| compound | space group | case | method | remark | result | experiment |
|---|---|---|---|---|---|---|
| MgO | Fm-3m | neutral Mg vacancy, 54-atom cell | WC | - | total magnetic moment per cell 1.995 Bohr magnetons; maximum atom-resolved spin moment 0.195 Bohr magnetons | - |
| IrPt3Si4 | Pm | substitutional gallium impurity at the platinum site (GaPt) (site 2 of 3), with 8.33% gallium | BLYP | - | density of electronic states g(E) within roughly 0.4 eV on either side of the Fermi level 0.241 states/eV per atom | - |
| Cd3SeTe2 | Imm2 | - | MACE-MPA-0 (machine-learned potential) | - | volume per atom 34 Å^3/atom | - |
| Fe | Im-3m | - | DFT (PBE) | - | density of electronic states g(E) within roughly 0.2 eV on either side of the Fermi level 0.913 states/eV per atom; mean Fermi speed 4.392 10⁵ m/s; spin polarization around the Fermi energy 41.01 %; maximum atom-resolved spin moment 2.062 Bohr magnetons | ordered moment = 2.22 μB (bcc, for Fe, polarised neutron diffraction) |
| Sn2GeTe2Se4 | - | sheet | HSE06+D3(BJ) | - | calculated band-gap energy 0.0 eV | - |
| Ga2TeSe | P-6m2 | neutral Ga vacancy (next to 1 Ga and 3 Te), 32-atom cell | PBE+D3(BJ) | - | mean radial displacement of the defect's first coordination shell (positive outward) -0.502 angstrom; max. displacement of host atoms 0.859 angstrom | - |
| CuBiOTe | P4/nmm | (100) facet, 6.0 Å slab | r2SCAN meta-GGA | doubtful: it includes the strain energy of another functional's geometry | surface energy 0.5 J/m2 | - |
| InAl2GaAs3Sb | Cm | (010) facet, 4.2 Å slab | r2SCAN meta-GGA | - | ionization potential (IP) 5.5 eV | - |
| MgCdTe2 | R3m | (11-20) surface, 4.6 Å film | DFT (PBE) | - | ⟨d_NN⟩ 2.760 angstrom; vertical distance between the film's topmost and bottommost nuclei 2.860 angstrom; minimum distance between any two atoms 2.739 angstrom | - |
| bcc mercury | - | (001) facet, 3.8 Å slab | WC | - | ionization potential (IP) 5.1 eV | - |
| cubic antiperovskite MgCNi3 | - | substitutional sulfur impurity at the carbon site (SC), substitution level 1/8 | r2SCAN meta-GGA | doubtful: it includes the strain energy of another functional's geometry | ΔE_sub -0.6 eV | - |
| RuGeS | Pmn2_1 | (100) facet, 5.9 Å slab | r2SCAN meta-GGA | doubtful: it includes the strain energy of another functional's geometry | surface energy 1.4 J/m2 | - |